Computed values

1. Cu2 In1 O4 Y1 (space group P$\bar{3}$m1), superlattice period 1 + 1: DFT (PBEsol) κ$_l$,avg (300 K) 10.15 W/(m·K), lattice thermal conductivity perpendicular to the c axis at room temperature 10.35 W/(m·K), κ$_{ph}$ ∥ c at room temperature 9.743 W/(m·K), direction-averaged lattice contribution to the thermal conductivity at room temperature with every element isotopically pure 10.23 W/(m·K)
2. Be1 Te2 Zn1 (space group P$\bar{4}$m2): PET-OMat-S (machine-learned potential) κ$_l$,avg (300 K) 17.14 W/(m·K), lattice thermal conductivity perpendicular to the c axis at room temperature 18.10 W/(m·K), κ$_{ph}$ ∥ c at room temperature 15.20 W/(m·K), direction-averaged lattice contribution to the thermal conductivity at room temperature with every element isotopically pure 18.59 W/(m·K)
3. zinc-blende AlAs (space group F-43m): r2SCAN meta-GGA κ$_l$,avg (300 K) 100.4 W/(m·K), direction-averaged lattice contribution to the thermal conductivity at room temperature with every element isotopically pure 100.4 W/(m·K) [measured: thermal conductivity 0.91 W/(cm K) (zincblende, 300 K)]
4. Al1 B2 N3 (space group P3m1), +2% isotropic strain within the (11$\bar{2}$0) plane: PET-OMAD-S (machine-learned potential) κ$_l$,avg (300 K) 81.30 W/(m·K), lattice thermal conductivity perpendicular to the c axis at room temperature 95.79 W/(m·K), κ$_{ph}$ ∥ c at room temperature 52.32 W/(m·K), direction-averaged lattice contribution to the thermal conductivity at room temperature with every element isotopically pure 86.01 W/(m·K)
5. Ga3BAs4 (space group R3m): PET-OMat-S (machine-learned potential) κ$_l$,avg (300 K) 13.11 W/(m·K), lattice thermal conductivity perpendicular to the c axis at room temperature 13.53 W/(m·K), direction-averaged lattice contribution to the thermal conductivity at room temperature with every element isotopically pure 13.30 W/(m·K)
6. magnesium orthosilicate (space group P$\bar{3}$m1), +1% isotropic strain within the (0001) plane: PET-OMat-S (machine-learned potential) κ$_l$,avg (300 K) 5.469 W/(m·K), lattice thermal conductivity perpendicular to the c axis at room temperature 3.512 W/(m·K), κ$_{ph}$ ∥ c at room temperature 9.383 W/(m·K), direction-averaged lattice contribution to the thermal conductivity at room temperature with every element isotopically pure 5.550 W/(m·K) [measured: unstrained Mg2SiO4 (forsterite, Pnma): thermal conductivity 5.15 W/(m K) (295 K), thermal conductivity 3 W/(m K) (ceramic, approximate typical value), thermal conductivity 3.3 W/(m K) (ceramic)]
7. ordered Mg$_{0.75}$Hg$_{0.25}$S (space group P$\bar{4}$3m), 4 GPa: PET-MAD-S 1.6 (machine-learned potential) κ$_l$,avg (300 K) 4.276 W/(m·K), direction-averaged lattice contribution to the thermal conductivity at room temperature with every element isotopically pure 4.351 W/(m·K)
8. Hf1 S8 Sn3 (space group R$\bar{3}$m): PET-MAD-S 1.6 (machine-learned potential) κ$_l$,avg (300 K) 5.481 W/(m·K), lattice thermal conductivity perpendicular to the c axis at room temperature 4.757 W/(m·K), κ$_{ph}$ ∥ c at room temperature 6.931 W/(m·K), direction-averaged lattice contribution to the thermal conductivity at room temperature with every element isotopically pure 5.549 W/(m·K)
9. In4 N3 P1 (space group P$\bar{4}$3m): PET-OMAD-S (machine-learned potential) κ$_l$,avg (300 K) 28.11 W/(m·K), direction-averaged lattice contribution to the thermal conductivity at room temperature with every element isotopically pure 28.19 W/(m·K)
10. Al1 As2 In3 P2 (space group Pmm2): PET-MAD-S 1.6 (machine-learned potential) κ$_l$,avg (300 K) 19.34 W/(m·K), direction-averaged lattice contribution to the thermal conductivity at room temperature with every element isotopically pure 19.37 W/(m·K)
11. zinc-blende ZnS: PET-OMAD-S (machine-learned potential) κ$_l$,avg (300 K) 43.67 W/(m·K), direction-averaged lattice contribution to the thermal conductivity at room temperature with every element isotopically pure 51.13 W/(m·K) [measured: thermal conductivity 27 W/(m K) (m-ZnS grade)]
12. MgTe (space group R-3m): PET-OMAD-S+D3(BJ) (machine-learned potential) κ$_l$,avg (300 K) 4.161 W/(m·K), lattice thermal conductivity perpendicular to the c axis at room temperature 5.241 W/(m·K), κ$_{ph}$ ∥ c at room temperature 2.000 W/(m·K), direction-averaged lattice contribution to the thermal conductivity at room temperature with every element isotopically pure 4.259 W/(m·K)